revTPSS gives rhombohedral KAl3(SO4)2(OH)6 in R-3m a lattice parameter a of 7.036 Å and a unit cell dimension c of 17.485 Å. In the lab, it shows a = 6.97, c = 17.39 Å (alunite). SCAN predicts that trigonal titanium dibromide (TiBr2) in P-3m1 has a lattice parameter a of 3.837 Å and a unit cell dimension c of 6.446 Å. When it is measured, a = 3.629, c = 6.492 Å (CdI2 type).